{"compound": "gas-phase dissociative electron attachment e⁻ + ScH(vinyl)2 → Sc(vinyl)2 + H⁻", "method": "PBE0-D3(BJ)//ωB97X-D3(BJ)", "remark": "not checked against measurements", "thermochemical threshold at 0 K [eV]": 2.46}
{"compound": "electron attachment to an isolated Co(PF3)2 molecule with dissociation into neutral Co(PF3) and the PF3⁻ anion", "method": "PBE0-D3(BJ)//ωB97X-D3(BJ)", "remark": "not checked against measurements; the double hybrid and the other functionals disagree", "thermochemical threshold at 0 K [eV]": 1.71}
{"compound": "electron-induced cleavage of a free S(OH)2 molecule into neutral S(OH), the OH⁺ fragment ion and 2 outgoing electrons", "method": "CCSD(T)//ωB97X-D3(BJ)", "remark": "not checked against measurements", "thermochemical threshold at 0 K [eV]": 16.04}
{"compound": "the gas-phase dissociative electron attachment e⁻ + InH2Ph → InH2⁻ + Ph", "method": "ωB97M-V//ωB97X-D3(BJ)", "remark": "not checked against measurements", "thermochemical threshold at 0 K [eV]": 1.86}
{"compound": "gas-phase dissociative electron attachment e⁻ + InCl(NMe2)2 → InCl(NMe2) + NMe2⁻", "method": "ωB97M-V//ωB97X-D3(BJ)", "remark": "not checked against measurements", "thermochemical threshold at 0 K [eV]": 1.74}
{"compound": "gas-phase dissociative electron attachment e⁻ + MeCp → C5H4 (SMILES [C]1C=CC=C1) + CH3⁻", "system": "parent molecule: methylcyclopentadienyl radical", "method": "PBE0-D3(BJ)//ωB97X-D3(BJ)", "remark": "not checked against measurements", "thermochemical threshold at 0 K [eV]": 4.53}
{"compound": "gas-phase dissociative electron attachment e⁻ + SbH2(OEt) → SbH(OEt) + H⁻", "method": "CCSD(T)//ωB97X-D3(BJ)", "remark": "not checked against measurements", "thermochemical threshold at 0 K [eV]": 2.04}
{"compound": "dissociative electron attachment to gas-phase AlH2F yielding AlHF⁻ + H", "method": "PBE0-D3(BJ)//ωB97X-D3(BJ)", "remark": "not checked against measurements", "thermochemical threshold at 0 K [eV]": 2.14}
{"compound": "gas-phase dissociative ionization e⁻ + GaCl3(thf) → GaCl2(thf) + Cl⁺ + 2 e⁻", "system": "thf: tetrahydrofuran", "method": "B2GP-PLYP-D3(BJ)//ωB97X-D3(BJ)", "remark": "not checked against measurements", "thermochemical threshold at 0 K [eV]": 17.39}
{"compound": "gas-phase dissociative electron attachment e⁻ + Mo(iPrCp)2H2 → Mo(iPrCp)H2 + iPrCp⁻", "method": "r²SCAN-D4//ωB97X-D3(BJ)", "remark": "not checked against measurements", "thermochemical threshold at 0 K [eV]": 3.14}
{"compound": "gas-phase dissociative ionization e⁻ + ZrCl2(NEt2) → ZrCl(NEt2) + Cl⁺ + 2 e⁻", "method": "ωB97M-V//ωB97X-D3(BJ)", "remark": "not checked against measurements; a ground state's spin is unsure", "thermochemical threshold at 0 K [eV]": 18.45}
{"compound": "gas-phase ion-pair formation e⁻ + AlMe2(CH2Ph) → AlMe(CH2Ph)⁺ (rearranged) + CH3⁻ + e⁻", "method": "ωB97M-V//ωB97X-D3(BJ)", "remark": "not checked against measurements", "thermochemical threshold at 0 K [eV]": 9.19}
{"compound": "electron-induced cleavage of a free B(OH)3 molecule into neutral B(OH)2, the OH⁺ fragment ion and 2 outgoing electrons", "method": "ωB97M-V//ωB97X-D3(BJ)", "remark": "not checked against measurements", "thermochemical threshold at 0 K [eV]": 19.30}
{"compound": "dissociation of an isolated SiCl2(AsH3) molecule into SiCl(AsH3) and Cl⁻ upon capture of a free electron", "method": "B2GP-PLYP-D3(BJ)//ωB97X-D3(BJ)", "remark": "not checked against measurements", "thermochemical threshold at 0 K [eV]": 0.66}
{"compound": "gas-phase ion-pair formation e⁻ + Me2CO → CH3CO⁺ + CH3⁻ + e⁻", "system": "parent molecule: acetone", "method": "ωB97M-V//ωB97X-D3(BJ)", "remark": "not checked against measurements", "thermochemical threshold at 0 K [eV]": 10.45}
{"compound": "gas-phase dissociative ionization e⁻ + GaMe2(SiCl3) → GaMe2 + SiCl3⁺ + 2 e⁻", "method": "ωB97M-V//ωB97X-D3(BJ)", "remark": "not checked against measurements", "thermochemical threshold at 0 K [eV]": 10.89}